Computed values

DFT-r2SCAN gives Ta5MnFe4 (P4/mmm) a mean Bader charge (Ta) of 0.81 e, a mean Bader charge (Mn) of -0.72 e and a mean Bader charge (Fe) of -0.84 e.
DFT-r2SCAN gives SrNiRuP2 (I-4m2) a mean Bader charge (Sr) of 1.43 e, a mean Bader charge (Ni) of 0.13 e, a mean Bader charge (Ru) of -0.11 e and a mean Bader charge (P) of -0.72 e.